V4Mo3Co (P4/mmm), manganese at the molybdenum position (8-fold site), 1 out of 12 by r²SCAN -> DOS near EF (about ±0.4 eV) 0.770 states/eV per atom, DOS spin polarization near EF 20.58 %, net spin magnetization integrated over the cell 6.59 μ_B, largest atomic spin magnetic moment 2.067 μ_B
Fe5Pt2PdNi2 (P4mm) by r²SCAN -> DOS near EF (about ±0.4 eV) 0.694 states/eV per atom, DOS spin polarization near EF -59.64 %, largest atomic spin magnetic moment 3.184 μ_B
GeSiC (P-3m1), neutral Si-on-Ge antisite, 24-atom cell by GFN1-xTB (tight binding) -> DOS near EF (about ±0.4 eV) 0.143 states/eV per atom
Ta3Pd (Pm-3n), gold at the palladium position, 1 out of 8 by HSE12 -> DOS near EF (about ±0.4 eV) 0.732 states/eV per atom
Mg5Pt6Al (Immm), iron at the platinum position (13-fold site), 1 out of 12 by r²SCAN -> DOS near EF (about ±0.4 eV) 0.255 states/eV per atom, DOS spin polarization near EF -11.29 %, net spin magnetization integrated over the cell 2.5 μ_B, largest atomic spin magnetic moment 2.910 μ_B
NiAgAl3 (R3m) by GGA-PBEsol -> DOS near EF (about ±0.4 eV) 0.501 states/eV per atom
V15Rh (Pm-3m), neutral vanadium vacancy defect (site 1 of 4), supercell of 32 atoms by HSE03 -> DOS near EF (about ±0.4 eV) 1.015 states/eV per atom
NiAl5 (I4/mcm), neutral Ni vacancy, 48-atom cell by GGA-PBEsol -> DOS near EF (about ±0.4 eV) 0.313 states/eV per atom
Ni5Si3 (P6_3/mcm), neutral silicon vacancy defect, supercell of 32 atoms by GGA-PBEsol (remark: doubtful: the average over energy may be far from the value at the Fermi level itself, and can even change the other way) -> DOS near EF (about ±0.4 eV) 0.403 states/eV per atom
Ir3Rh5Co8 (P3m1), iron at the cobalt position (site 8 of 8), 4.17% Fe doping by r²SCAN -> DOS near EF (about ±0.4 eV) 0.957 states/eV per atom, DOS spin polarization near EF -29.15 %, net spin magnetization integrated over the cell 52.38 μ_B, largest atomic spin magnetic moment 3.057 μ_B
Mg6CoSn2 (P-62m), aluminum at the magnesium position (13-fold site), 1 out of 18 by HSE -> DOS near EF (about ±0.4 eV) 0.305 states/eV per atom
Hf2Zr3C2N3 (Cm), neutral N vacancy (site 2 of 3), 30-atom cell by r²SCAN -> DOS near EF (about ±0.4 eV) 0.261 states/eV per atom
MgScTiS4 (Imma), tin at the titanium position, 1 out of 4 by HSE -> DOS near EF (about ±0.4 eV) 0.053 states/eV per atom, DOS spin polarization near EF 40.35 %, net spin magnetization integrated over the cell 2.023 μ_B, largest atomic spin magnetic moment 0.884 μ_B
AgCuAl3 (I4mm), neutral antisite copper on the silver sublattice, supercell of 45 atoms by SG4 (remark: doubtful) -> DOS near EF (about ±0.4 eV) 0.330 states/eV per atom
CsCl-type PdAl, germanium at the palladium position, 1 out of 16 by rev-vdW-DF2 -> DOS near EF (about ±0.4 eV) 0.303 states/eV per atom
Fe4RhPt (P2/m) by r²SCAN -> DOS near EF (about ±0.4 eV) 0.657 states/eV per atom, DOS spin polarization near EF -63.04 %, largest atomic spin magnetic moment 3.070 μ_B
Ta2Nb3C2N3 (P3m1) by HISS -> DOS near EF (about ±0.4 eV) 0.359 states/eV per atom
ordered LaPd2Ga1.5Al0.5 (P-4m2) by r2SCAN+SOC -> DOS near EF (about ±0.4 eV) 0.647 states/eV per atom
Ti6Ge2Si (P31m), neutral Si vacancy, 54-atom cell by r2SCAN+SOC -> DOS near EF (about ±0.4 eV) 0.686 states/eV per atom
CaLaBi6 (P4/mmm), Si substituting for Bi (next to 8 Bi and 4 Ca), 1 in 24 by r²SCAN -> DOS near EF (about ±0.4 eV) 0.549 states/eV per atom
Ba2Pd4InSn3 (P-4m2) by r2SCAN+SOC -> DOS near EF (about ±0.4 eV) 0.569 states/eV per atom
CaMg6Cu6 (P6/mmm), neutral antisite calcium on the magnesium sublattice (14-fold site), supercell of 39 atoms by HSE -> DOS near EF (about ±0.4 eV) 0.335 states/eV per atom
Mg2Pd2Ag9Au3 (Amm2) by GGA-PBEsol -> DOS near EF (about ±0.4 eV) 0.327 states/eV per atom, mixing energy relative to MgPdAu6 and MgPdAg6 in the I4/mmm structure -2.062 meV atom⁻¹
L12 TiPt3 (Pm-3m), Ta substituting for Ti, 1 in 8 by GGA-PBEsol -> DOS near EF (about ±0.4 eV) 0.911 states/eV per atom
Hf3ZrIn3 (P6_3/m), neutral boron interstitial, supercell of 28 atoms by HSE12 -> DOS near EF (about ±0.4 eV) 0.412 states/eV per atom
In3Te4 (R-3m), lead at the indium position (site 1 of 2), 1 out of 12 by r2SCAN+D3(BJ) -> DOS near EF (about ±0.4 eV) 0.208 states/eV per atom
ZrCoSi (P2_1/m), arsenic at the silicon position (next to 3 Co and 6 Zr), 1 out of 12 by r2SCAN-L (remark: doubtful: the average over energy may be far from the value at the Fermi level itself, and can even change the other way) -> DOS near EF (about ±0.4 eV) 0.709 states/eV per atom
D019 WIr3 (P63/mmc), Ni substituting for Ir, 1 in 18 by SOGGA -> DOS near EF (about ±0.4 eV) 0.596 states/eV per atom
C15 TaCo2 (Fd-3m), Cr substituting for Ta, 1 in 8 by LDA -> DOS near EF (about ±0.4 eV) 1.545 states/eV per atom, DOS spin polarization near EF -4.94 %, net spin magnetization integrated over the cell 5.564 μ_B, largest atomic spin magnetic moment 2.076 μ_B
Y4AsP2 (P2_1/m), neutral antisite arsenic on the phosphorus sublattice, supercell of 28 atoms by r2SCAN+SOC -> DOS near EF (about ±0.4 eV) 0.543 states/eV per atom
Sc4Ir7Ge6 (Im-3m), silver at the iridium position (6-fold site), 14.3% Ag doping by LDA (VWN) -> DOS near EF (about ±0.4 eV) 0.423 states/eV per atom
Zr8N2O (C2/m), neutral zirconium vacancy defect (3-fold site), supercell of 33 atoms by BEEF-vdW -> DOS near EF (about ±0.4 eV) 0.728 states/eV per atom